- NiCoB2 (I4_1md, No. 109): GGA-PBE heat of formation -0.31 eV atom⁻¹
- rhenium tetrachloride (P2/c, No. 13): r2SCAN+rVV10 max. atomic moment 1.63 μB, saturation magnetization 0.00 T, ferromagnetic stabilization energy relative to the lowest competing magnetic order -15.3 meV per magnetic atom
- Mn4Ca5O10 (P-1, No. 2): r2SCAN+U (remark: the magnetic order is undecided) magnetic moment 0.11 μB per atom
- Pt2Mo (Immm, No. 71): GGA-PBE magnetic moment 0.00 μB per atom
- rhombohedral boron monosulfide: r²SCAN atomic volume 14.5 Å³/atom
- LuNaSe2 (R-3m, No. 166): r²SCAN atomic volume 24.5 Å³/atom
- Au2NpGe2 (C2/m, No. 12): r²SCAN heat of formation -0.43 eV atom⁻¹
- RbCaH3 (Pm-3m): r²SCAN calculated minimum direct band gap 3.77 eV
- CaB2C (R-3m): r²SCAN mass density 2.60 g/cm3, E_compound − E_competing phases 156 meV/atom, cohesive energy Ec 5.78 eV atom⁻¹, Fermi-level density of states 0.32 per eV per atom
- Rb2NaHoF6 (I4/m): HSE (remark: 4f moments left out) magnetic moment 0.00 μB per atom
- Ac2GdO4Cl (P4/mmm, No. 123): r2SCAN+rVV10 (remark: the magnetic order is undecided) magnetic moment 0.88 μB per atom
- Cs3Li3SbAs (R3m): HSE calculated minimum direct band gap 2.03 eV
- TiFe2MnCo2O8 (C2/m, No. 12): r2SCAN+U splitting (bipolar) 0.00 eV
- HgAuCs (P6_3/mmc, No. 194): r²SCAN heat of formation -0.33 eV atom⁻¹
- Mn2OF2 (Cc, No. 9): r2SCAN+U ferromagnetic stabilization energy relative to the lowest competing magnetic order -62 meV per magnetic atom
- Mg4CaO5 (C2/m, No. 12): r²SCAN heat of formation -2.95 eV atom⁻¹